First-principles data

Within r2SCAN meta-GGA, an As vacancy carrying 2 added F near the interface of an Al2O3 layer on Ga-terminated GaAs(001) (interface 1 (cation-terminated upper (001) face of GaAs under Al2O3), 1.7 Å into GaAs) (remark: one site in one model; the defect moves or rebonds away from this site; includes a wider rearrangement of the stack; a lower state of another sort isn't counted; not checked against measurements) is found to have a binding energy (positive if bound) relative to 2 separate atoms of interstitial F 8.4 Å into the GaAs (Fermi level at the VBM of GaAs) of 4.71 eV and a binding energy (positive if bound) relative to 2 separate atoms of interstitial F 8.4 Å into the GaAs (Fermi level at mid-gap of GaAs) of 3.86 eV.